bare Al(100), one impact of a neutral 25 eV Ar atom, incident along the normal, on a line that passes 1.06 Å from Al at the top and 1.96 Å from Al at the top, slab at 0 K, depths below the host's highest atom, negative above it
functional: r2SCAN molecular dynamics
remark: one trajectory, not a mean
projectile KE after 1.2 fs: 25.02 eV
projectile KE after 7.1 fs: 24.91 eV
projectile KE after 13 fs: 24.28 eV
projectile KE after 19.1 fs: 22.18 eV
projectile KE after 25.8 fs: 15.49 eV
projectile KE after 27.3 fs: 13.47 eV